{"formula": "gas-phase dissociative electron attachment e⁻ + AsCl2(SMe) → AsCl(SMe) + Cl⁻", "xc": "B2GP-PLYP-D3(BJ)//ωB97X-D3(BJ)", "remark": "not checked against measurements", "minimum energy thermochemically required for the reaction at 0 K [eV]": -0.36}
{"formula": "interstitial H in amorphous In-Ga-Zn oxide (In:Ga:Zn = 2:1:1)", "case": "171-atom sample no. 4", "xc": "DD-PBE0", "remark": "a learned potential made the glass; not checked against measurements", "depth of the (+1/-1) level below the conduction band edge with each charge state at its most stable site and only the hydride counted at -1 [eV]": -0.54, "energy separation EC − ET for the +1/-1 transition between the lowest-energy sites of the two charge states [eV]": -0.27}
{"formula": "Pt(111) whose terrace holds 3.7 Cl atoms per nm²", "case": "etch step *PtCl2 + *Cl → PtCl3(g) (the Pt is an adatom, and takes Cl from the terrace), 1.07 nm² supercell", "xc": "transition-state theory on rev-vdW-DF2//r2SCAN+rVV10", "remark": "not checked against measurements; its electronic state is in doubt; the products lie above the transition state", "log10 k for crossing the barrier at 25 °C (k in s⁻¹)": 5.2, "log10 k for crossing the barrier at 250 °C (k in s⁻¹)": 8.3, "log10 k for crossing the barrier at 600 °C (k in s⁻¹)": 9.9}
{"formula": "the aqueous cleavage of the V-O bond of VO(OH)2-OVO(OH)2 (a cluster model of V2O5) by H2O2 (keeping its O-O bond)", "case": "3 further explicit waters, etchant at 1 mol/L, a path on which the metal first binds the new group", "xc": "r2SCAN-D4/SMD//B3LYP-D4", "remark": "this method missed its lab check; includes the metal's uptake of water; the metal may hold too few waters; forms with a further bridge, which can be much lower, were left out", "relative Gibbs energy of the pre-reactive complex (25 °C, separated reactants as zero) [kJ/mol]": 16.1, "activation free energy from the separated reactants to the first transition state (V–O bond formation) at 25 °C [kJ/mol]": 38.4, "Gibbs energy change at 25 °C from the separated reactants to the first intermediate (bond uncleaved, metal bearing a new group other than water) [kJ/mol]": 27.5, "Gibbs free energy change at 25 °C from the separated reactants to the second intermediate, with the bond intact and a new non-water ligand on the metal center [kJ/mol]": -3.2, "Gibbs free energy change from the separate reactants to transition state 3 (forming the V–O bond and transferring H) at 25 °C [kJ/mol]": 18.3, "ΔG of INT3 vs. separated reactants (bond intact, new ligand other than H2O on the metal, 25 °C) [kJ/mol]": -30.5}
{"formula": "CH3NCH2 adsorbed on Si-terminated TaSi2(10-12)", "xc": "detailed balance with unit sticking on r2SCAN+rVV10//rev-vdW-DF2", "remark": "the same calculation in rev-vdW-DF2 missed its lab check on binding energies", "log10 k_des (s⁻¹) at 200 °C": -3.1, "log10 k_des (s⁻¹) at 300 °C": 0.6, "log10 k_des (s⁻¹) at 400 °C": 3.2}
{"formula": "reaction Mo(N(CH3)2)4(NH2)* → Mo(HN(CH3)2)(N(CH3)2)3(NH)* on Mo/N-terminated β-Mo2N(001)", "xc": "RPBE//rev-vdW-DF2", "remark": "this method puts whole depositions too far uphill", "reaction energy E_rxn, non-interacting separate adsorbates [eV]": -0.39}
{"formula": "single Hf-for-Ni substitution 0.5 Å under the mixed Ni–Si termination of NiSi(111)", "case": "indices refer to a cell with b < a < c", "xc": "BEEF-vdW on rescaled rev-vdW-DF2 geometries", "remark": "the same calculation in rev-vdW-DF2 missed its lab check on pure metals; metastable, as a structure with a displaced host atom lies lower", "E_f(Hf_Ni) vs. solid Hf and FM bulk Ni [eV]": 0.24}
{"formula": "Cu3Al", "sg": "Pmmn, orthorhombic", "case": "aluminum antisite on the copper site paired with copper interstitial, lowest-energy structure of its kind found, lattice parameters b > a", "xc": "PBEsol + dilute-defect thermodynamics with r2SCAN vibrations", "remark": "not checked against measurements", "log10 of the equilibrium defect site fraction (per lattice site) at 400 °C, on-stoichiometry": -21.5, "log10 of the equilibrium defect site fraction (per lattice site) at 400 °C, 0.2 at.% Al excess": -21.0, "log10 of the equilibrium defect site fraction (per lattice site) at 400 °C, 0.2 at.% Cu excess": -21.9}
{"formula": "Zr3Al", "sg": "Pm-3m, cubic", "case": "substitutional Al on the Zr sublattice paired with a single Zr vacancy", "xc": "RPBE", "remark": "the same calculation in r2SCAN missed its lab check on diffusion in compounds", "migration barrier [eV]": 0.98, "activation energy for diffusion (formation + migration), stoichiometric crystal at 300 °C [eV]": 3.62}
{"formula": "near-interface oxygen vacancy in a-SiO2/a-InGaZnO4, structural model 2", "case": "3.4 Å into the amorphous InGaZnO4 from interface 2, total charge 0, reaction: the O vacancy + H2 → 2 H on its cations", "xc": "RPBE + transition-state theory with a kT/h prefactor", "remark": "one path at one site in one model; not checked against measurements", "log10(kf/s⁻¹) with zero-point energy correction at 125 °C": 3.2, "log10(kf/s⁻¹) with zero-point energy correction at 400 °C": 7.4, "base-10 logarithm of the reverse rate constant (s⁻¹) including zero-point energy at 125 °C": 5.0, "base-10 logarithm of the reverse rate constant (s⁻¹) including zero-point energy at 400 °C": 8.5}
{"formula": "gaseous CoF3⁺", "case": "sextet, cation of: cobalt trifluoride", "xc": "ωB97X-D3(BJ)", "remark": "a ground state's spin is unsure", "harmonic vibrational wavenumber (mode 1 of 6, in increasing order) [1/cm]": 66, "harmonic vibrational wavenumber (mode 2 of 6, in increasing order) [1/cm]": 158, "harmonic vibrational wavenumber (mode 3 of 6, in increasing order) [1/cm]": 164, "harmonic vibrational wavenumber (mode 4 of 6, in increasing order) [1/cm]": 696, "harmonic vibrational wavenumber (mode 5 of 6, in increasing order) [1/cm]": 767, "harmonic vibrational wavenumber (mode 6 of 6, in increasing order) [1/cm]": 768}
{"formula": "an isolated pair of neutral Ba and Pb atoms", "case": "lowest electronic state found, relative to the separate atoms", "xc": "scalar-relativistic CCSD(T)", "remark": "not checked against measurements", "V(r = 0.45 Å) [eV]": 6720.1, "V(r = 0.5 Å) [eV]": 4895.1, "V(r = 0.6 Å) [eV]": 2725.7, "V(r = 0.8 Å) [eV]": 981.1, "V(r = 0.9 Å) [eV]": 619.3, "V(r = 1 Å) [eV]": 395.8}
{"formula": "amorphous In2O3 with an amorphous HfO2 overlayer", "case": "added F atom (bonded to 1 Hf at 2.09 Å and 2 In at 2.29 to 2.31 Å; 0.3 Å into the amorphous In2O3 from the interface) at an O vacancy with added 2 F (charge 0; 0.8 Å into the amorphous In2O3 from the interface) in a stack", "xc": "HSE06 ΔSCF", "remark": "atoms' shifts narrowly missed their lab check; one small model of the interface", "energy of the F 1s core level below the valence band maximum (VBM) of amorphous In2O3, calibrated to a single measured line [eV]": 682.12}
{"formula": "hexagonal Laves phase TaCr2", "case": "structure optimized with r2SCAN", "xc": "HSE06", "average Fermi velocity [×10⁵ m/s]": 4.03}
{"formula": "gas-phase reaction GaCl2(NEt2) → GaCl(NEt2) + Cl", "xc": "ωB97M-V//PBE0-D3(BJ)", "remark": "not checked against measurements", "enthalpy of bond dissociation at 298 K [kJ/mol]": 423.2, "G(products) − G(reactants) at 298 K and 1 bar [kJ/mol]": 380, "G(products) − G(reactants) at 500 K and 1 bar [kJ/mol]": 350, "G(products) − G(reactants) at 700 K and 1 bar [kJ/mol]": 320}
{"formula": "bare (100)-oriented silicon surface with asymmetric dimers in a primitive (2×2) pattern", "case": "In atom (bonded to 2 Si of the surface) of reacted InCl3 (split into In (on Si) and 3 × Cl (on Si)), surface concentration Γ = 0.85 nm⁻²", "xc": "PBEsol ΔSCF on r2SCAN+rVV10 geometries", "remark": "its lab check passed, but had no case like this; its calibration, in a metal, may not carry over; other products may be lower; less sure, as electrons probably drifted into a level that the hole pulls down", "In 3d5/2 BE (vs. E_vac of the adsorbate-free surface, one-point calibration to experiment) [eV]": 449.66}
{"formula": "Mn + Y system (two neutral atoms in free space)", "case": "zero of energy at infinitely separated atoms, lowest electronic state obtained", "xc": "scalar-relativistic CCSD(T)", "remark": "not checked against measurements; less sure, as one determinant describes the pair poorly", "V(r = 0.7 Å) [eV]": 529.9, "V(r = 1.6 Å) [eV]": 5.569, "V(r = 1.8 Å) [eV]": 2.363, "V(r = 2 Å) [eV]": 1.193}
{"formula": "AlN(10-10) passivated with one NH2 group on every outermost Al and one H atom on every outermost N", "case": "gain peak (mostly the rock of CH3 bonded to N) in the infrared difference spectrum (after less before, reacting groups only, field normal to the surface, 20 cm-1 line width) of the step N-H* + Hf(NEtMe)4 → N-Hf(NEtMe)3* + HNEtMe, 0.9 nm² surface cell", "xc": "r2SCAN+rVV10", "remark": "not checked against measurements; noisy force constants; the product may have lower forms", "gain in integrated IR intensity per cell, taken as that of one line of matching height [km/mol]": 4.0}
{"formula": "amorphous mixed oxide of indium, gallium and zinc in the atomic proportions 2:2:1", "case": "O atom (bonded to 2 In and 1 Ga; to 3 In and 1 Ga without the defect; 3.66 Å from the defect) at interstitial H (charge +1; as a hydroxyl; nearest metals In at 2.3 Å, Ga at 2.6 Å, In at 2.6 Å, In at 2.7 Å and Ga at 2.9 Å)", "xc": "r2SCAN", "remark": "not checked against measurements; a learned potential made the glass; without the cell's charged background, about 0.2 eV higher per unit of positive charge; with the core hole its sign may differ", "O 1s binding energy shift without final-state effects, relative to the O average in the defect-free film [eV]": 0.03, "initial-state O 1s core-level shift (CLS) from the same atom's binding energy in the pristine structure [eV]": -0.02}
{"formula": "electron-impact ion-pair formation from gas-phase VI3 giving VI2⁺ and I⁻", "xc": "PBE0-D3(BJ)//ωB97X-D3(BJ)", "remark": "not checked against measurements", "minimum energy thermochemically required for the reaction at 0 K [eV]": 7.66}
{"formula": "As2Se3", "sg": "C2/m", "case": "Mg on As's site, on the 4i site with 6 Se neighbours at a mean 2.68 Å", "xc": "DD-RSH-CAM", "remark": "this method missed its lab check", "max. stable charge state q [e]": 0.00, "minimum stable charge q_min [e]": -1}
{"formula": "Si0.5Ge0.5(100)-(2×1):H (one H per dimer atom)", "case": "etch step (*Ge)2(*GeH)Si(OH) + H2O(g) → (*Ge)(*GeH)Si(OH)2 + *GeH (H2O breaking the Si-Ge back bond), cleavage of the 2.39 Å bond of the Si initially coordinated by O at 1.66 Å and Ge at 2.39, 2.39 and 2.46 Å, cell area 1.22 nm²", "xc": "rev-vdW-DF2//r2SCAN+rVV10", "remark": "not checked against measurements; one random arrangement of the alloy", "E_ads = E(surface + reactant) − E(surface) − E(reactant) [eV]": -0.49, "ΔE_rxn from isolated reactants to product [eV]": -0.29, "reaction energy at the most favourable site found (product relative to separated reactants) [eV]": -0.34}
{"formula": "IrSi (iridium monosilicide)", "sg": "Pnma, orthorhombic", "case": "migration of the H interstitial, at the highest-energy transition state for diffusion along [010], H coordinated by 2 Ir and 1 Si", "xc": "r2SCAN", "remark": "rough, from a coarse k-mesh", "relaxation volume ΔV_rel [Å^3]": 4.0}
{"formula": "amorphous SiO2 slab bearing 4.1 OH per square nanometer of surface", "case": "band of the twist of CH2 bonded to C and Si (mixed with the rock of CH3 bonded to C; the higher in wavenumber of 2 such; one mode per cell) at the reacting site after the step O-H* + Si(nPr)(OMe)3 → O-Si(nPr)(OMe)2* + MeOH, 1.5 nm² surface cell", "xc": "rev-vdW-DF2", "remark": "such values missed their lab check in r2SCAN+rVV10; one small patch, and a learned potential made the glass; the product may have lower forms", "harmonic vibrational frequency [1/cm]": 1198}
{"formula": "a-In-Zn-O (cation ratio In:Zn = 1:2)", "case": "Zn atom (bonded to 4 O; 3.57 Å from the defect) at an O vacancy holding two H (charge +2; as one H on metal and a hydroxyl; the missing O was bonded to 2 In and 2 Zn; nearest metals Zn at 2.0 Å, In at 2.1 Å, In at 2.6 Å, Zn at 3.0 Å and Zn at 3.0 Å)", "xc": "r2SCAN", "remark": "such values missed their lab check; a learned potential made the glass", "electric quadrupole interaction constant C_Q(⁶⁷Zn) [MHz]": 22.5, "η (EFG)": 0.78}
{"formula": "4H-SiC", "sg": "P63mc", "case": "F on C's site, on the hexagonal site of C, net spin 1 μB at charge 0 and 0 μB at charge -1, in a metastable form at charge 0", "xc": "HISS", "remark": "this method missed its lab check", "charge-state transition level (0/-) referenced to the VBM [eV]": 3.35, "charge-state transition level (0/-) under the CBM [eV]": 0.33}
{"formula": "amorphous Al2O3 surface with OH groups at a density of 7.2 nm⁻², following the adsorption step Ru(DMBD)(CO)3 → Ru(DMBD)(CO)2* + CO", "case": "reaction Ru(dmbd)(CO)2* + H2 → RuH(CO)2(dmbd·H)*, 10 Pa gas pressure, 1.11 nm² cell", "xc": "transition-state theory on rev-vdW-DF2//r2SCAN+rVV10", "remark": "not checked against measurements; a higher saddle may lie on the way; an unconfirmed saddle; from a constrained structure, not a true saddle; one patch of a glass that a learned potential made; the slab has a lower form", "log10 of the first-order rate constant for reaction of the adsorbed species, in s⁻¹, at 250 °C": 0.4}
{"formula": "the reaction MoH2Cp2* + O* → MoH2(cyclo[CCHCHCHCH])(Cp)* + OH* on Mo(110) precovered with 11.4 O per nm²", "case": "1.75 nm² cell", "xc": "harmonic transition-state theory on RPBE//rev-vdW-DF2", "remark": "the layer rearranges into a lower form than its reference; the layer has a lower arrangement that the search missed; the layer rearranges into a higher form than its reference, and a lower one may exist; may be too fast, as any rise to the separated fragments isn't counted", "log10 of the site-normalized forward rate constant in s⁻¹ at unit coverages, 200 °C": 1.2, "log10 of the site-normalized forward rate constant in s⁻¹ at unit coverages, 300 °C": 3.5, "log10 of the site-normalized forward rate constant in s⁻¹ at unit coverages, 400 °C": 5.1}
{"formula": "the reaction SiH2* → SiH* + H* on Rh(111)", "xc": "harmonic transition-state theory on rev-vdW-DF2", "remark": "this method missed its lab check on barriers; further bonds break past the saddle", "log10 of the backward rate constant in site⁻¹ s⁻¹ at 300 °C and unit coverages": 9.4}
{"formula": "amorphous mixed oxide of indium, gallium and zinc in the atomic proportions 2:3:1", "case": "O atom (bonded to 2 Ga and 1 Zn; to 3 Ga without the defect; 3.20 Å from the defect) at an O vacancy holding one H (charge -1; as H on metal; the missing O was bonded to 1 In, 2 Ga and 1 Zn; nearest metals Zn at 1.5 Å, Ga at 1.8 Å, Ga at 2.1 Å, Zn at 2.6 Å and In at 3.6 Å)", "xc": "r2SCAN", "remark": "such values missed their lab check; a learned potential made the glass; metals trap two of the electrons, and in HSE06 such forms are almost never as stable as charge +1; the sign means little, as η is near 1", "¹⁷O quadrupole coupling C_Q (eQV_zz/h) [MHz]": 4.54, "η (EFG)": 0.94}
{"formula": "gaseous Al(NEt2)", "case": "name: (diethylamido)aluminium", "xc": "CCSD(T)//ωB97X-D3(BJ)", "remark": "not checked against measurements", "adiabatic ionization energy (AIE) [eV]": 7.69}
{"formula": "reaction Ru(cymene)(chd)* → Ru(cyclo[C(C(CH3)2)CHCHC(CH3)CHCH])(chd)* + H* on Ru(0001)", "case": "chd: 1,3-cyclohexadiene, cymene: p-cymene", "xc": "harmonic transition-state theory on optB88-vdW//rev-vdW-DF2", "remark": "the same calculation in rev-vdW-DF2 missed its lab check on barriers; a bond is so stretched that an adsorbate may be little more than its pieces", "log10 of the backward rate constant in site⁻¹ s⁻¹ at 300 °C and unit coverages": -8.7}